| formula | symmetry | theory | remark | Debye temperature Θ_D from the average sound velocity [K] |
|---|---|---|---|---|
| VTaGe4 | C2/m | PBEsol | - | 471.4 |
| HfTa2NbC4 | Pmmm | PBEsol | - | 625.5 |
| Pd2PtAg | P4/mmm | PBEsol | - | 275.5 |
| Ti2TaAl3 | Pmmm | HSE06 | - | 491.2 |
| ordered AgGe0.5Si0.5Te2 | Fmm2 | PBEsol | - | 169.1 |
| LiTaO2 | P63/mmc | PBEsol | - | 538.6 |
| RbSnP | R3m | PBEsol | - | 227.1 |
| MgCd3Hg2S6 | P3m1 | N12 | - | 215.3 |
| Hf2Nb2N3 | Imm2 | PBEsol | - | 503.5 |
| ordered MoSi0.75Ge0.25 | C2/m | PBEsol | doubtful: it relaxed to a cell whose proportions differ from the given one's by over 8% | 447.1 |
| Li4AgNI2 | Immm | PBEsol | - | 225.4 |
| CrPdFe2Ni2 | Imm2 | PET-OMat-S (machine-learned potential) | not the ground state | 437.5 |